Calculated properties

Calculations on v_{Zn} in BiZnO3 (bismuth zinc oxide) (space group R3) (site 3a at 0 0 0.77) with r²SCAN with HSE06 band edges (remark: further charges may be stable) yield a (+4/-2) transition level above the valence band of 0.79 eV and a (+4/-2) transition level below the conduction band of 0.68 eV.